We ran r2SCAN meta-GGA on PtPd2Ir (P4mm) and found that its Ir–Pd nearest-neighbor distance is 2.72 angstrom, its Ir–Pt nearest-neighbor distance is 2.72 angstrom and its first-neighbor distance r(Pd–Pd) is 2.76 angstrom. We ran r2SCAN meta-GGA on IrMgY (Pnma) and found that its DOS at E_F is 0.42 per eV per atom. We ran r2SCAN meta-GGA on PuCe3O8 (R-3m) and found that its Pu–O nearest-neighbor distance is 2.34 angstrom and its Ce–O nearest-neighbor distance is 2.35 angstrom. When LaCa8 (I4/mmm) is calculated with r2SCAN meta-GGA (remark: metallic, and in good metals electrons carry most of the heat), the K/G is 1.96, the longitudinal sound velocity v_L is 3.98 km s⁻¹, the shear sound velocity is 2.19 km s⁻¹, the average sound velocity is 2.44 km s⁻¹, the θ_D is 208 K and the minimum lattice thermal conductivity is 0.38 W/(m·K). We ran r2SCAN meta-GGA on PdAg2K3F9 (P-3m1) and found that its hole effective mass in the ab plane is 0.66 mₑ and its hole effective mass along c is 0.40 mₑ. We ran r2SCAN with spin–orbit coupling on BaF3 (R-3m) and found that its magnetocrystalline anisotropy energy per unit volume is 0.050 MJ/m³ and its magnetic anisotropy energy (MAE) is 0.019 meV per magnetic atom. When ThU4O10 (C2) is calculated with r2SCAN+U, the E_above_hull is 6 meV atom⁻¹ and the mass per unit volume is 10.68 g/cm3. We ran r2SCAN meta-GGA on Zn4CrHf (F-43m) and found that its ε″ (interband, 3 eV) is 21 and its ε″ (interband, 5 eV) is 7.6.